formula  symmetry  functional  ρ [g/cm3]  mean nearest-neighbour (NN) spacing [angstrom]  lattice parameter along the a axis [angstrom]  b [angstrom]  c lattice constant [angstrom]  mean distance d_avg of the 12 nearest atoms from the Co site [angstrom]
W2Ru5Co  Amm2  r2SCAN  14.19  2.646  4.290  5.423  9.376  2.669